Calculated properties

Within GGA-PBEsol, CrMnAl2 [P4mm, No. 99] is found to have a cell volume per atom of 12.4 Å³/atom.
K5LiSb2 [R-3m, No. 166] was studied in SevenNet-0 (machine-learned potential), where its cell volume per atom equals 39.6 Å³/atom.
La3Rh2Ga3 [P-62m] was studied in HSE06, where its cell volume per atom equals 23.3 Å³/atom.
K3AgF4 [P6_3/mmc, No. 194] was studied in PET-MAD-S 1.6 (machine-learned potential), where its cell volume per atom equals 17.6 Å³/atom.
Within rVV10, TiSnPt2Se8 [Cm] is found to have a cell volume per atom of 24.0 Å³/atom.
CdHgTeS [Cc, No. 9] was studied in Stillinger-Weber (force field), where its cell volume per atom equals 29.0 Å³/atom.
AlSiS3 [P-31m] was studied in HSE06, where its cell volume per atom equals 19.2 Å³/atom.
Within GGA-PBEsol, Ruddlesden-Popper Sr2SnO4 [I4/mmm, No. 139] is found to have a cell volume per atom of 14.8 Å³/atom.